Formula & Space group & System & Method & Remark & Density of states within about 0.4 eV of the Fermi level [states/eV per atom] \\
\hline
Ti4RhPd & P4/mmm & neutral Rh-on-Ti antisite (next to 4 Pd, 1 Rh and 9 Ti), 54-atom cell & mBEEF & - & 0.696 \\
V$_3$Ni$_5$ & Pbam & iron substituting for vanadium ($\mathrm{Fe_{V}}$) (next to 8 Ni and 4 V), 1 out of 12 & BEEF-vdW & doubtful: the average over energy may be far from the value at the Fermi level itself, and can even change the other way & 1.030 \\